First-principles data

1. amorphous InGaZnO4, hydroxyl's O at interstitial H (charge +1): r2SCAN with a full core hole (remark: such values missed their lab check; a learned potential made the glass; some sites aren't minima in HSE06; some sites include a lasting rearrangement of the glass) shift of the onset of the O K-edge absorption (relative to the same atom without the defect, mean over the 8 sites where it's bonded to 1 In, 1 Ga and 1 Zn) 1.91 eV, shift in the O K-edge absorption threshold from that of the same atom with no defect, average of the 4 sites with bonds to 1 indium and 1 zinc atoms 1.30 eV, shift in the O K-edge absorption threshold from that of the same atom with no defect, average of the 11 sites with bonds to 1 indium and 2 zinc atoms 1.91 eV, site-averaged oxygen K-edge X-ray absorption centroid shift (61 sites, each referenced to the same atom without the defect) 0.87 eV, ΔE_centroid (O K-edge XAS, same atom with defect minus without, min over 61 sites) 0.40 eV, change in centroid energy of an atom's O K-edge absorption on introducing the defect, highest of 61 sites 1.43 eV
2. V_O near the interfaces of SiO2 on polar-terminated GaN, interface 1, GaN (0001) (Ga face)/amorphous SiO2, d = 3.6 Å into the SiO2, site bonded to 2 Si atoms: DFT-HSE06 (remark: one site in one model) total spin magnetization in charge state +2 0.00 Bohr magnetons, shortest Si···Si separation across the vacancy, charge state +2 5.77 Å
3. Mo [Im-3m], free-standing 2.23 nm thick (110) film, 10 atomic layers: PBEsol + non-self-consistent spin-orbit coupling on rescaled r2SCAN geometries Fermi-level DOS per atom 0.700 states/(eV atom)
4. the reaction HI* + O* → OH* + I* on Co(0001): r2SCAN+rVV10//rev-vdW-DF2 (remark: the same calculation in rev-vdW-DF2 missed its lab check; no saddle, as the path falls straight to the products; the top lies below the separated reactants or products) maximum energy along the proposed reaction path, relative to the separately adsorbed reactants -0.03 eV
5. In-Ga-Zn oxide (amorphous, 2:1:3 metal atomic ratio), O atom (bonded to 3 In and 1 Zn at 2.09 to 2.26 Å), pristine, quenched model 2: LAK on r2SCAN geometries (remark: such values missed their lab check; a learned potential made the glass) ¹⁷O C_Q 3.32 MHz
6. monolayer H-terminated Si(111) (one H per top Si atom) after uptake of a further 3.5 H atoms per nm², A = 1.15 nm² per surface cell: r2SCAN+rVV10 (remark: a rebuilt layer, which a real surface needn't reach; this method missed its lab check on level shifts) vacuum potential energy step change from the unmodified surface, relative to the deep-slab potential 0.13 eV
7. AlN [P63mc], N recoil, wurtzite-type, 192-atom supercell at 0 K, one trajectory, recoil atom 4-fold coordinated by Al, launched with 22.6 eV along [0.45 -1 0.55 0.56], 32° from head-on with a bonding partner, Al atom 1.6 Å along the launch line and 1.0 Å off it: r2SCAN molecular dynamics E_kin of the PKA at 26.71 fs 1.98 eV, E_kin of the PKA at 38.42 fs 2.51 eV, E_kin of the PKA at 58.34 fs 0.05 eV, E_kin of the PKA at 87.94 fs 0.24 eV, E_kin of the PKA at 132.23 fs 0.20 eV, E_kin of the PKA at 195.26 fs 0.27 eV
8. reorganized amorphous Al2O3 surface with OH termination after HCl adsorption to a coverage of 3.6 nm⁻², reaction HCl(g) → HCl(surface, split or whole), A = 1.11 nm² per surface cell: r2SCAN+rVV10 (remark: not checked against measurements; a rebuilt layer, which a real surface needn't reach; one patch of a glass that a learned potential made) cumulative average reaction energy up to this coverage, starting from zero -1.24 eV, mean energy change of the reaction on going from 1.8 nm⁻² to this coverage -1.09 eV
9. Pt(111), with a quarter layer of O in fcc hollows (2×2), reaction Ru(dmbd)(CO)3 → Ru(dmbd)(CO)2* + CO* (dissociative adsorption; dmbd = 2,3-dimethylbutadiene), 1.07 nm² cell: RPBE//r2SCAN+rVV10 (remark: r2SCAN+rVV10 missed its lab check on barriers; a barrierless path may exist) activation barrier from the adsorbed state 0.29 eV, saddle-point energy relative to the separated reactants 1.20 eV, reverse activation barrier Ea(rev) 0.49 eV, ΔE‡_overall, largest rise from any state to a subsequent one 1.20 eV
10. single S interstitial in the interior of a freestanding, 4% biaxially tensile-strained 2H-WS2 monolayer: rev-vdW-DF2 (remark: the same atoms are lower as another defect; one charge is never the lowest in HSE06 (negative U); such values missed their lab check) transition level ε(−/0) measured from the VBM 1.57 eV, transition level ε(−/0) measured down from the CBM -0.56 eV, (0/-1) charge transition level relative to the vacuum level -4.17 eV
11. AlClI* dissociation to AlI* + Cl* on the CoAl(110) surface exposing both Al and Co: rev-vdW-DF2 (remark: this method missed its lab check; a bond is so stretched that an adsorbate may be little more than its pieces; the barrier may be far too high, as the path may not begin at the reactant's lowest pose) transition-state energy relative to the adsorbed reactant 1.00 eV
12. the gas-phase dissociative electron attachment e⁻ + ReO(NH2) → ReO⁻ + NH2: ωB97M-V//ωB97X-D3(BJ) (remark: not checked against measurements) reaction threshold energy from thermochemistry at 0 K 2.60 eV
13. CH3CH(CH3)OH adsorbed on Si/Ti-terminated C54-TiSi2(131) (axes a < b < c): r2SCAN+rVV10//rev-vdW-DF2 (remark: the same calculation in rev-vdW-DF2 missed its lab check) binding energy to the surface (negative if bound) -1.60 eV, formation energy taking CH4(g), H2O(g) and H2(g) as reference states 0.78 eV
14. gas-phase dissociation TiMeCl2 → TiCl2 + CH3: CCSD(T)//ωB97X-D3(BJ) (remark: not checked against measurements) ΔE_diss(0 K) 2.59 eV
15. orthorhombic antipolar HfO2 (space group No. 61, Pbca) containing erbium on 12.5% of its cation sites and charge-balancing oxygen vacancies on 3.12% of its O sites, stress-free, Hf28Er4O62 SQS supercell, one configuration: HSE06 on r2SCAN+rVV10 geometries (remark: not checked against measurements) energy relative to the polar o-phase (Pca2_1) -1.6 meV per formula unit
16. Ni [Fm-3m], interstitial O, ferromagnetic, most stable site, O next to 6 Ni: RPBE energy quantum of the softest of the three localised oxygen vibrations with the host held fixed 51 meV, O LVM energy (middle of 3 modes, fixed host) 51 meV, vibrational quantum hν of O in a rigid host (stiffest of three modes) 51 meV